Computed values

gaseous LiBr, name: lithium bromide by ωB97M-V//ωB97X-D3(BJ) → Br 4p contribution to the orbital from which the electron is removed in vertical ionisation 99 %, r.m.s. radius of the orbital that loses an electron on vertical ionisation 1.3 Å
gaseous SnH2Br2, name: dibromodihydridotin by ωB97M-V//ωB97X-D3(BJ) → Br 4p contribution to the orbital from which the electron is removed in vertical ionisation 99 %, r.m.s. radius of the orbital that loses an electron on vertical ionisation 2.3 Å